monoclinic dibarium titanate, substitutional C impurity at the O site (C_O), Wyckoff 4e, fractional coordinates (0.14, 0.68, 0.64), defect formation energy minimized over allowed chemical potentials | r2SCAN with HSE06 band edges (remark: further charges may be stable) | defect formation enthalpy with the Fermi energy at midgap 3.52 eV
Ag₂GeS₃ in Cmc2₁, S monovacancy (V_S), Wyckoff position 8b at (0.16, 0.2, 0.39), most favourable chemical potential limit for the defect | r2SCAN with HSE06 band edges (remark: further charges may be stable) | defect formation enthalpy with the Fermi energy at midgap 0.84 eV
Al₄SiO₈ in C2/m, O self-interstitial (Oᵢ), under the most favorable growth conditions for the defect | r2SCAN with HSE06 band edges | defect formation enthalpy with the Fermi energy at midgap 1.71 eV
HfGeO4 in I41/a, interstitial H, in the growth that favours it most | r2SCAN with HSE06 band edges | defect formation enthalpy with the Fermi energy at midgap 1.46 eV
rock-salt yttrium(III) nitride, Y self-interstitial (Yᵢ), under the most favorable growth conditions for the defect | r2SCAN with HSE06 band edges (remark: further charges may be stable) | defect formation enthalpy with the Fermi energy at midgap 4.89 eV
PtP2S6 in C2, S vacancy, site 4c at 0.24 0.84 0.24, in the growth that favours it most | r2SCAN+rVV10 with HSE06 band edges (remark: further charges may be stable) | defect formation enthalpy with the Fermi energy at midgap 1.41 eV
Ba₂HfO₄ in I4/mmm, H interstitial (Hᵢ), under the most favorable growth conditions for the defect | r2SCAN with HSE06 band edges | defect formation enthalpy with the Fermi energy at midgap 0.84 eV
CsLiSO₄ (lithium caesium sulphate) in Pnma, substitutional Zn impurity at the Li site (Zn_Li), under the most favorable growth conditions for the defect | r2SCAN with HSE06 band edges (remark: The perfect crystal gains by a distortion that a defect or a carrier set off in another calculation, so it is probably unstable at 0 K, and these numbers are for the undistorted form) | defect formation enthalpy with the Fermi energy at midgap 1.03 eV
HfO2 in Pca21, As on O's site, site 4a at 0.13 0.43 0.36, in the growth that favours it most | r2SCAN with HSE06 band edges (remark: further charges may be stable) | defect formation enthalpy with the Fermi energy at midgap 4.90 eV
Cu₂GaBS₄ in I-4, substitutional Mg impurity at the Cu site (Mg_Cu), 2c position, (x, y, z) = (0, 0.5, 0.25), growth chemical potentials minimizing the defect's E_form | r2SCAN with HSE06 band edges | defect formation enthalpy with the Fermi energy at midgap 1.56 eV
SrSc2O4 in Pnma, F on O's site, site 4c at 0.38 0.25 0.52, in the growth that favours it most | r2SCAN with HSE06 band edges (remark: further charges may be stable) | defect formation enthalpy with the Fermi energy at midgap -1.17 eV
SbAsSe₃ in Pnma, Sb monovacancy (V_Sb), under the most favorable growth conditions for the defect | r2SCAN+rVV10 with HSE06 band edges (remark: further charges may be stable) | defect formation enthalpy with the Fermi energy at midgap 0.48 eV
ErCuS₂ in Pnma, substitutional Zr impurity at the Er site (Zr_Er), under the most favorable growth conditions for the defect | r2SCAN with HSE06 band edges (remark: further charges may be stable) | defect formation enthalpy with the Fermi energy at midgap 0.47 eV
beta-triboron silicide, Si monovacancy (V_Si), Wyck. 8h, x/a = 0, y/b = 0.15, z/c = 0.0, allowed chemical potentials that minimize the defect's E_f | r2SCAN with HSE06 band edges (remark: further charges may be stable) | defect formation enthalpy with the Fermi energy at midgap 2.86 eV
AlN (aluminium nitride) in P4₂/mnm, substitutional S impurity at the N site (S_N), under the most favorable growth conditions for the defect | r2SCAN with HSE06 band edges (remark: further charges may be stable) | defect formation enthalpy with the Fermi energy at midgap 1.15 eV
BaB₂Se₄ in Cccm, Ba monovacancy (V_Ba), under the most favorable growth conditions for the defect | r2SCAN+rVV10 with HSE06 band edges | defect formation enthalpy with the Fermi energy at midgap 0.97 eV